Computed values

Formula & Symmetry & Theory & Mean electron mass [electron masses] \\
\hline
SnHf2SiO8 & Immm, no. 71 & PBEsol & 0.39 \\
Cd2SiTe4 & I-42m, no. 121 & r²SCAN & 0.19 \\